Computed values

We ran GGA-PBEsol on the HfTaN (110) surface (P4/nmm) and found that its surface energy is 2.14 J/m2.